Computed values

| formula | case | theory | remark | VDE of the anionic complex of weakly interacting fragments [eV] |
|---|---|---|---|---|
| gaseous CHF2CF2CHF2 | name: 1,1,2,2,3,3-hexafluoropropane | B2GP-PLYP-D3(BJ)//ωB97X-D3(BJ) | not checked against measurements; an electronic state is unsure; the ion is at best metastable | 5.36 |